Computed values

crystal & case & method & remark & result \\
\hline
bare copper(111) & HfCl4 adsorbed on a full inhibitor layer of CF3COOH (bound by CF3COOH → C2O2F3* + ½ H2; 6.1 per nm²), 1.48 nm² cell & transition-state theory on optB88-vdW//r2SCAN+rVV10 & not checked against measurements; with estimated vibrations & log10 k$_{des}$ (k$_{des}$ in s⁻¹) for desorption of the intact molecule at 150 °C 12.0; log10 k$_{des}$ (k$_{des}$ in s⁻¹) for desorption of the intact molecule at 250 °C 12.8 \\
clean TiN(100) & HfCl4 adsorbed on a full inhibitor layer of ethanol (bound by EtOH → C2H5O* + ½ H2; 6.7 per nm²), 1.78 nm² cell & transition-state theory on optB88-vdW//r2SCAN+rVV10 & not checked against measurements; with estimated vibrations & log10 k$_{des}$ (k$_{des}$ in s⁻¹) for desorption of the intact molecule at 150 °C 12.1; log10 k$_{des}$ (k$_{des}$ in s⁻¹) for desorption of the intact molecule at 250 °C 13.0 \\
bare ruthenium(0001) & full inhibitor layer of pyridine (bound by pyridine → pyridine*), 1.57 nm² cell, 2.5 molecules per nm² & transition-state theory on optB88-vdW//r2SCAN+rVV10 & r2SCAN+rVV10 missed its lab check on layers' densities and losses & log10 k$_{des}$ (k$_{des}$ in s⁻¹) for desorption of the intact molecule at 150 °C -3.5; log10 k$_{des}$ (k$_{des}$ in s⁻¹) for desorption of the intact molecule at 250 °C 0.6; log10 k$_{des}$ (k$_{des}$ in s⁻¹) for desorption of the intact molecule at 350 °C 3.3; log10 k$_{des}$ (k$_{des}$ in s⁻¹) for desorption of the intact molecule at 450 °C 5.3 \\
amorphous Si$_3$N$_4$ with 4.3 NH$_2$ and 4.3 NH per 100 Å² of surface & (tert-butyl)(dimethylamino)dimethylsilane adsorbed, 1.16 nm² cell & transition-state theory on rev-vdW-DF2//r2SCAN+rVV10 & not checked against measurements; one patch of a glass that a learned potential made; the slab has a lower form & log10 k$_{des}$ (k$_{des}$ in s⁻¹) for desorption of the intact molecule at 150 °C 12.3 \\
bare W(110) & tetrakis(dimethylamido)hafnium adsorbed on a full inhibitor layer of ethanethiol (bound by EtSH → C2H5S* + ½ H2; 6.1 per nm²), 1.48 nm² cell & transition-state theory on optB88-vdW//r2SCAN+rVV10 & not checked against measurements; with estimated vibrations & log10 k$_{des}$ (k$_{des}$ in s⁻¹) for desorption of the intact molecule at 150 °C 12.0 \\
amorphous SiO2 with 4.1 OH per nm² & dicarbonyl(cyclopentadienyl)(ethyl)ruthenium adsorbed on a full inhibitor layer of (dimethylamino)trimethylsilane (bound by SiMe3(NMe2) + H* → SiC3H9* + C2H7N; 2.8 per nm²), 1.45 nm² cell & transition-state theory on HSE06-D3(BJ)//r2SCAN+rVV10 & not checked against measurements; one patch of a glass that a learned potential made; the slab has a lower form; with estimated vibrations & log10 k$_{des}$ (k$_{des}$ in s⁻¹) for desorption of the intact molecule at 150 °C 11.9 \\
Cl-passivated Si(100)-2×1 with each dimer atom bonded to one Cl & HfCl4 adsorbed, 1.18 nm² cell & transition-state theory on ωB97M-V//r2SCAN+rVV10 & not checked against measurements & log10 k$_{des}$ (k$_{des}$ in s⁻¹) for desorption of the intact molecule at 150 °C 12.9 \\
amorphous Al$_2$O$_3$ with 7.2 OH/nm² & H2 adsorbed on a full inhibitor layer of acetic acid (bound by AcOH + OH* → C2H3O2* + H2O; 5.4 per nm²), 1.11 nm² cell & transition-state theory on rev-vdW-DF2//r2SCAN+rVV10 & r2SCAN+rVV10 missed its lab check on layers' densities and losses; one patch of a glass that a learned potential made; the reference surface relaxed to a lower form; the slab has a lower form & log10 k$_{des}$ (k$_{des}$ in s⁻¹) for desorption of the intact molecule at 350 °C 13.1; log10 k$_{des}$ (k$_{des}$ in s⁻¹) for desorption of the intact molecule at 450 °C 13.0 \\
bare Mo(110) & (diisopropylamino)silane adsorbed on a full inhibitor layer of aniline (bound by aniline → C6H6N* + ½ H2; 2.6 per nm²), 1.54 nm² cell & transition-state theory on rev-vdW-DF2//r2SCAN+rVV10 & not checked against measurements; with estimated vibrations & log10 k$_{des}$ (k$_{des}$ in s⁻¹) for desorption of the intact molecule at 150 °C 12.7 \\